## CCHNC* → CHC* + CN* on Co/Si-terminated CoSi(100)
optB88-vdW//rev-vdW-DF2 results
remark: the same calculation in rev-vdW-DF2 missed its lab check
activation energy from the adsorbed reactant: 0.90 eV

## dissociation of adsorbed Si2H6 into adsorbed SiH3SiH2 and H on the Si-terminated (111) surface of C54-phase TiSi2 with 8.8 preadsorbed Si atoms per nm², 1.36 nm² cell
r2SCAN+rVV10//rev-vdW-DF2 results
remark: the same calculation in rev-vdW-DF2 missed its lab check on clean surfaces' barriers
activation energy from the adsorbed reactant: 0.82 eV
transition-state energy relative to the separately adsorbed products: 1.63 eV
transition-state energy relative to the gas-phase reactant: 0.48 eV

## H loss from cyclic C(CH2CH3)(SiH)CHCHCHCH* to cyclic C(CH2CH3)(Si)CHCHCHCH* and adsorbed H on Si-terminated CoSi2(111)
r2SCAN+rVV10//rev-vdW-DF2 results
remark: the same calculation in rev-vdW-DF2 missed its lab check
activation energy from the adsorbed reactant: 0.95 eV

## MoO(OH)Cl2(a) → MoO2Cl2(a) + H(a) on the Mo(110) facet
rev-vdW-DF2 results
remark: this method missed its lab check
activation energy from the adsorbed reactant: 0.51 eV

## HCN* ⟶ CN* + H* at the Si-terminated (011) facet of RhSi (MnP structure type, lattice constants b < a < c)
optB88-vdW//rev-vdW-DF2 results
remark: the same calculation in rev-vdW-DF2 missed its lab check
activation energy from the adsorbed reactant: 0.99 eV
transition-state energy relative to the gas-phase reactant: -0.01 eV

## the reaction SiH* → H* + Si* on Rh(111) precovered with 7.0 SiCl per nm², 1.01 nm² cell
optB88-vdW//rev-vdW-DF2 results
remark: the same calculation in rev-vdW-DF2 missed its lab check on clean surfaces' barriers; the barrier may be too high, as the path starts above the reactants' lowest state; the layer rearranges into a higher form than its reference, and a lower one may exist
activation energy from the adsorbed reactant: 0.98 eV
transition-state energy relative to the separately adsorbed products: 0.85 eV

## CHCCH* → CHC* + CH* on Ni/Si-terminated NiSi(111)
RPBE//rev-vdW-DF2 results
remark: the barrier may be too low, as DFT didn't follow the whole path
activation energy from the adsorbed reactant: 2.02 eV

## splitting of an adsorbed NHNH molecule into 2 NH adspecies on Cu(111)
r2SCAN+rVV10//rev-vdW-DF2 results
remark: the same calculation in rev-vdW-DF2 missed its lab check
activation energy from the adsorbed reactant: 0.62 eV
transition-state energy relative to the gas-phase reactant: -0.71 eV